compound  symmetry  theory  remark  energy of mixing ΔE_mix (reference states: Cd2Zn2S3Te and Cd2Mg2S3Te, both in space group Pm) [meV/atom]
Cd2MgZnS3Te  Pm  HSE06 hybrid DFT  doubtful: it includes the strain energy of another functional's geometry  -21.02